Calculated properties

Task: estimate the r2SCAN+rVV10 result for the etch step (*Si)2(*SiCl)Si• + CH3F(g) → (*Si)2(*SiCl)SiF + CH3(g) (the dangling bond taking F from CH3F) on Cl-Si(100) surface (2×1, 1 Cl on each dimer atom) (cell area 1.18 nm²).
Answer: change in the cell's outward dipole (at the transition state, from the surface before the step) 0.48 e Å, Hirshfeld charge of the reacting Si atom (at the transition state) 0.10 e, Hirshfeld charge of the reacting C atom (at the transition state) 0.02 e, Hirshfeld charge of the reacting F atom (at the transition state) -0.07 e and change in the cell's outward dipole (after the step, with any gaseous product gone, from the surface before the step) -0.07 e Å

Q: What does LDA on r2SCAN+rVV10 geometries give for the 180° domain wall parallel to (21-30) in Al0.667Sc0.333N (wurtzite, P6_3mc) (IDB* inversion domain boundary, kinks every 2½ unit cells, wall step by motion of these kinks, one realization of random disorder on 216 sites) (remark: not checked against measurements)?
A: The wall energy is 203 mJ/m².

Task: estimate the HISS result for an Ag substitutional on Si in 4H-SiC (P63mc) (at a hexagonal (h) Si lattice site, total spin moment 3 μB in the 0 charge state and 2 μB in the -1 charge state) (remark: the spin is unsure; such values missed their lab check).
Answer: emission width at 0 K (electron capture at charge 0) 0.34 eV and emission width at 0 K (hole capture at charge -1) 0.34 eV

Task: estimate the PBEsol + defect scattering theory result for Pt on Mo's site in Mo3Si (Pm-3n) (remark: not checked against measurements).
Answer: residual resistivity in the dilute limit 20.4 μΩ cm per at.%

Q: What does RPBE + transition-state theory with r2SCAN vibrations give for the Al vacancy on Al/Ta-terminated D022 Al3Ta(112) (ideal, unreconstructed surface) (remark: the same calculation in r2SCAN missed its lab check on pure metals' adatoms; its lowest form is Ta vacancy plus Ta on Al's site)?
A: The log10 of the defect's own diffusion coefficient in cm²/s at 300 °C (along [11-1]) is -18.3, the log10 of the surface mass-transport diffusivity δD in cm³/s at 100 °C (along [11-1], stoichiometric crystal) is -48.9, the log10 of the surface mass-transport diffusivity δD in cm³/s at 300 °C (along [11-1], stoichiometric crystal) is -34.9 and the log10 of the surface mass-transport diffusivity δD in cm³/s at 400 °C (along [11-1], stoichiometric crystal) is -31.0.

Q: What does TASK give for an O vacancy with added 2 H near the interface of amorphous Al2O3 on amorphous In3GaZn2O8 (0.4 Å into the amorphous In3GaZn2O8 from interface 1) (remark: one site in one model; one charge is only metastable; the glass itself may hold the carrier; the same calculation in HSE06 missed its lab check)?
A: The transition level above valence band of amorphous In3GaZn2O8 (+2/0) is 2.14 eV.

Task: estimate the ωB97M-V//r2SCAN+rVV10 with a CCSD(T) cluster correction result for the reaction O-H* + O-SiH(NMe2)2* → (O)2SiH(NMe2)* + HNMe2 (later ligand exchange; following O-H* + SiH(NMe2)3 → O-SiH(NMe2)2* + HNMe2; the grafted Si is bonded to one O of the surface) on OH-covered a-SiO2 with 4.1 OH nm⁻² (1.45 nm² supercell) (remark: not checked against measurements; one patch of a glass that a learned potential made).
Answer: reaction energy (to the separated products) 0.24 eV, reaction energy (to the adsorbed products, before desorption) -0.17 eV and desorption energy of the gaseous product 0.41 eV

Task: estimate the a collision-limit estimate on CCSD(T)//PBE0-D3(BJ) result for the gas-phase reaction GaMe3(NMe3) → GaMe3 + NMe3 (remark: not checked against measurements).
Answer: log10 of an upper bound on the high-pressure rate constant in s⁻¹ (200 °C) 8.5, log10 of an upper bound on the high-pressure rate constant in s⁻¹ (300 °C) 10.2 and log10 of an upper bound on the high-pressure rate constant in s⁻¹ (400 °C) 11.3

Q: What does r2SCAN molecular dynamics give for a PKA on the C sublattice of C (Fd-3m) (single 42.8 eV recoil along [-1 -0.52 -0.09] in a 184-atom cell at 0 K, 4-fold C coordination, launched 43° from the vector to a bonded neighbour, initial line of flight passing 0.8 Å from the C atom 2.4 Å ahead)?
A: The number of vacant C sites left is 1, the number of atoms left out of place (interstitial, shifted or on another element's site) is 2, the number of atoms that took a like atom's site is 1 and the final distance of the struck atom from its site is 3.2 Å.

Q: What does DFT (r2SCAN) give for HfCo2Si2 (I4/mmm) (remark: not checked against measurements)?
A: The product ρλ of resistivity and mean free path (constant mean free path, along a) is 17.0 ×10⁻¹⁶ Ω m², the product ρλ of resistivity and mean free path (constant mean free path, along c) is 8.51 ×10⁻¹⁶ Ω m² and the product ρλ of resistivity and mean free path (constant mean free path, averaged over directions) is 12.8 ×10⁻¹⁶ Ω m².

Q: What does harmonic transition-state theory on r2SCAN+rVV10//rev-vdW-DF2 give for AlHF(ads) → AlF(ads) + H(ads) on RhAl(110) with mixed Al/Rh termination (remark: the same calculation in rev-vdW-DF2 missed its lab check on barriers)?
A: The log10 of the backward rate constant in s⁻¹ (300 °C, per site at unit coverages) is 12.1.

Q: What does DFT (r2SCAN) give for Hg1 K1 (P-1) (structure optimized with r2SCAN, axes chosen so that c > b > a)?
A: The product ρλ of resistivity and mean free path (constant mean free path, from the conductivity's mean over directions) is 40.6 ×10⁻¹⁶ Ω m².

Q: What does rev-vdW-DF2 give for the band of the Si-O stretch of O bonded to Ge and Si (mixed with the Ge-O stretch of O bonded to Ge and Si; one mode per cell) at the reacting site after the step O-H* + SiMe3(NMe2) → O-SiMe3* + HNMe2 on Ge(100)-(2×1):H,OH (one of each per dimer, OH at the same end of every dimer in a row) (1.3 nm² surface cell) (remark: the product may have lower forms)?
A: The harmonic wavenumber is 854 cm-1.

Q: What does ωB97X-D3(BJ) give for the reactant complex of the gas-phase oxidative addition Ru(C2H5)Cp(CO) + HCl → RuH(C2H5)CpCl(CO) (spin-zero state)?
A: The Cl-H distance (bond that the reaction breaks) is 1.31 Å, the Cl-H Mayer bond order (bond that the reaction breaks) is 0.89, the Ru-Cl distance (bond that the reaction forms) is 3.79 Å, the Ru-Cl Mayer bond order (bond that the reaction forms) is 0.04, the Ru-H distance (bond that the reaction forms) is 2.50 Å and the Ru-H Mayer bond order (bond that the reaction forms) is 0.05.

Task: estimate the HSE06 on r2SCAN+rVV10 geometries result for rock salt AlN with Ca on 16.7% of the cation sites and Ta on 8.33% of the cation sites (stress-free, one quasi-random Al36Ca8Ta4N48 cell) (remark: the same calculation in r2SCAN+rVV10 missed its lab check).
Answer: energy relative to the wurtzite phase 267.1 meV per formula unit

Task: estimate the ωB97X-D3(BJ) result for gaseous Ge(hmds) (name: (bis(trimethylsilyl)amido)germanium).
Answer: Hirshfeld charge on the Ge atom 0.17 e, Hirshfeld charge on the bis(trimethylsilyl)amido ligand -0.17 e, Hirshfeld spin population on the Ge atom 0.81 and Hirshfeld spin population on the bis(trimethylsilyl)amido ligand 0.19

Task: estimate the harmonic transition-state theory on optB88-vdW//rev-vdW-DF2 result for the surface reaction AlFI2* → AlFI* + I* on the Al-terminated γ-TiAl(110) surface (remark: the same calculation in rev-vdW-DF2 missed its lab check on barriers).
Answer: log10 of the forward rate constant in s⁻¹ (200 °C) 10.7, log10 of the forward rate constant in s⁻¹ (300 °C) 11.0, log10 of the forward rate constant in s⁻¹ (400 °C) 11.2, log10 of the backward rate constant in s⁻¹ (300 °C, per site at unit coverages) 12.0 and log10 of the reaction probability per collision from the gas (300 °C) 0.0

Q: What does transition-state theory with Eckart tunneling on ωB97M-V//ωB97X-D3(BJ) give for the addition channel of the gas-phase MoO2Cl2 + BCl3 reaction leading to MoO(BCl2O)Cl3 (remark: not checked against measurements; part of the path wasn't followed, so the barrier may be higher; may be far slower at low pressure)?
A: The log10 of the rate constant in cm³ molecule⁻¹ s⁻¹ (100 °C, high-pressure limit) is -16.9, the log10 of the rate constant in cm³ molecule⁻¹ s⁻¹ (200 °C, high-pressure limit) is -16.6, the log10 of the rate constant in cm³ molecule⁻¹ s⁻¹ (300 °C, high-pressure limit) is -16.3 and the log10 of the rate constant in cm³ molecule⁻¹ s⁻¹ (400 °C, high-pressure limit) is -16.1.

Task: estimate the r2SCAN+rVV10 result for the reaction iPrOH → OiPr* + H* (by O-H scission, opening one of the surface's Si-N bonds; iPrOH = isopropanol) on NH2/NH-terminated amorphous Si3N4 (4.3 NH2/nm², 4.3 NH/nm²) (surface cell area 1.16 nm²) (remark: one patch of a glass that a learned potential made; the slab has a lower form).
Answer: H-N distance at the transition state (a bond that the reaction forms) 1.03 Å, O-Si distance at the transition state (a bond that the reaction forms) 2.40 Å, O-H distance at the transition state (a bond that the reaction breaks) 1.78 Å, N-Si distance at the transition state (a bond that the reaction breaks) 1.91 Å, lower bound on the transition state's imaginary frequency 169 cm-1 and zero-point correction to the transition-state energy (relative to the separated reactants) 0.02 eV

Task: estimate the ωB97M-V//ωB97X-D3(BJ) result for gaseous SiMe2(CF3) (name: dimethyl(trifluoromethyl)silicon).
Answer: adiabatic electron affinity 1.81 eV

Q: What does DFT (LDA) give for HfO2, tetragonal, S.G. P42/nmc, 9.38% of cation sites occupied by Ce (σ = 0, single SQS configuration, Hf29Ce3O64)?
A: The shortest edge of the pseudocubic cell is 5.037 Å, the middle edge of the pseudocubic cell is 5.049 Å and the longest edge of the pseudocubic cell is 5.113 Å.

Task: estimate the ωB97M-V//ωB97X-D3(BJ) result for the gas-phase dissociative ionization e⁻ + BH2(OMe) → BH2⁺ + OCH3 + 2 e⁻ (remark: not checked against measurements).
Answer: thermochemical threshold energy at 0 K 14.17 eV

Task: estimate the RPBE on rescaled rev-vdW-DF2 geometries result for one copper atom replacing a host atom 4.0 Å beneath the (111) face of ferromagnetic nickel (remark: the same calculation in rev-vdW-DF2 missed its lab check on pure metals).
Answer: substitution energy (Cu taken from solid Cu, Ni returned to ferromagnetic solid Ni) 0.19 eV

Q: What does DFT (PBEsol) give for B solute atom at the Σ3 (112) symmetric tilt grain boundary about [1-10] in fcc Cu (one solute per 0.63 nm² of boundary area) (remark: the same calculation in r2SCAN missed its lab check)?
A: The segregation energy from an interstitial site in bulk Cu (negative if bound) (most stable site) is -1.11 eV.

Q: What does r2SCAN-D4//ωB97X-D3(BJ) give for the gas-phase dissociative ionization e⁻ + ZrMeF3 → ZrMeF2 + F⁺ + 2 e⁻ (remark: not checked against measurements)?
A: The thermochemical threshold energy at 0 K is 24.36 eV.

Q: What does r2SCAN+rVV10//rev-vdW-DF2 give for CoI2(ads) → CoI(ads) + I(ads) on CoSi(100) with mixed Co/Si termination (remark: the same calculation in rev-vdW-DF2 missed its lab check; the energy of spin polarization is rev-vdW-DF2's; the slab's lower magnetic state isn't used)?
A: The activation barrier from the adsorbed reactant is 0.85 eV.

Task: estimate the binary-encounter-Bethe (BEB) theory on Hartree-Fock orbitals with an ωB97M-V threshold result for gaseous TeO (name: tellurium monoxide) (remark: not checked against measurements).
Answer: total electron-impact ionization cross section at 10 eV 0.127 Å², total electron-impact ionization cross section at 12 eV 0.623 Å², total electron-impact ionization cross section at 15 eV 1.51 Å², total electron-impact ionization cross section at 20 eV 2.88 Å², total electron-impact ionization cross section at 30 eV 4.65 Å² and total electron-impact ionization cross section at 50 eV 5.91 Å²

Task: estimate the DFT (r2SCAN) result for Si2 W1 (I4/mmm) (C11b structure, [100] tension at a constant hydrostatic pressure of 8 GPa, other stress components relaxed, stress and strain relative to the hydrostatic state).
Answer: volume change (at 1% tensile strain) 0.6 %, volume change (at 2.5% tensile strain) 1.5 %, volume change (at 5% tensile strain) 3.0 %, volume change (at 7.5% tensile strain) 4.5 %, volume change (at 10% tensile strain) 5.9 % and volume change (at 12.5% tensile strain) 7.4 %

Task: estimate the r2SCAN-D4//ωB97X-D3(BJ) result for the gas-phase dissociation AlH2(OSiH3) → AlH2 + SiH3O (remark: not checked against measurements).
Answer: bond dissociation energy at 0 K 5.54 eV

Task: estimate the ωB97X-D3(BJ) result for gaseous W(C2H4)(CO)5⁺ (doublet, cation of: pentacarbonyl(ethylene)tungsten).
Answer: zero-point energy 2.590 eV

Q: What does DFT (LDA) give for O-deficient Si-doped monoclinic HfO2 (P21/c), 3.12% of cations replaced by Si and 3.12% of O sites vacant without charge compensation (σ = 0, single SQS configuration, Hf31SiO62) (remark: not checked against measurements)?
A: The shortest edge of the pseudocubic cell is 5.060 Å, the middle edge of the pseudocubic cell is 5.115 Å and the longest edge of the pseudocubic cell is 5.230 Å.

Task: estimate the r2SCAN ΔSCF on r2SCAN+rVV10 geometries result for a surface Ru atom (bonded to 6 Al and 4 Ru, and to Cl of the adsorbate; level with the adsorbate-free surface's top heavy atom; one of 3 alike) beside reacted WCl6 (split into Cl4W (on Al and Ru) and 2 × Cl (on Al and Ru)) on bare RuAl(110) (coverage 1.00 per nm²) (remark: its lab check passed, but had no case like this; other products may be lower).
Answer: core-level Ru 3d5/2 binding-energy shift (relative to the substrate's own line) 0.02 eV, initial-state part of the Ru 3d5/2 shift (relative to the substrate's own line) 0.11 eV and final-state (screening) part of the Ru 3d5/2 shift (relative to the substrate's own line) -0.09 eV